DFT results

compound & theory & remark & electron barrier [eV] & hole barrier [eV] \\
\hline
hexagonal Ru (0001)/tetragonal ZnSb$_{2}$O$_{6}$ (101) contact & r2SCAN+rVV10 with HSE06 band edges & this method failed a lab check: a barrier's change between two metals on one substrate & -0.110 & 2.92 \\
P63/mmc Ti(10-10) on Fm-3m BaS(100) & r2SCAN+rVV10 with HSE06 band edges & this method failed a lab check: a barrier's change between two metals on one substrate & 0.259 & 2.81 \\